PBEsol gives cubic CsKUBr₆ [F-43m] an average volume per atom of 35.8 A^3/atom.

MACE-MPA-0 (machine-learned potential) gives tetragonal LaCr₂SiGeC [P4mm] an average volume per atom of 15.1 A^3/atom.